Crystal  Symmetry  Case  Method  Workfunction [eV]
ZnAg$_{2}$La$_{3}$  P4/mmm, tetragonal  (110) facet, 10.6 Å slab  r2SCAN meta-GGA  2.87
ZnPt$_{2}$Fe  P4/mmm, tetragonal  (110) facet, 3.9 Å slab  DFT (PBEsol)  5.08
Ag$_{8}$As  I4/mmm, tetragonal  (100) facet, 13.0 Å slab  DFT-LDA  4.39
W$_{4}$Ti$_{3}$  R-3m, rhombohedral  (0001) facet, 12.7 Å slab  r2SCAN meta-GGA  4.54